First-principles data

AlIrHfSr (space group F-43m) by LDA => volume 18.3 Å³ per atom